Crystal  Theory  Longest Ti-N bond length in the adsorbate [Å]  Longest C-N bond length in the adsorbate [Å]  Longest Ti-C bond length in the adsorbate [Å]  Length of the longest C-C bond within the adsorbed species [Å]
Ti(N(CH3)2)3Cp adsorbed on N/Ti-terminated TiN(100)  rev-vdW-DF2  1.97  1.46  2.44  1.42